crystal, space group, case, functional, calculated widest band gap in the vicinity of the Fermi level [eV], calculated electronic gap between occupied and empty levels [eV]
InGa6AlN8, F-43m, "Cu_i (q = 0) center, supercell of 32 atoms", DD-r²SCANH, 2.344, 0.000